Calculated properties

According to VASP (PBEsol, Makov-Payne), a four-coordinate vacancy in polar HfO₂ at a relative chemical potential Δμ(O) of −4.15 eV has a relaxation energy of the first electron of 1.15 eV and a binding energy of 0.000 eV.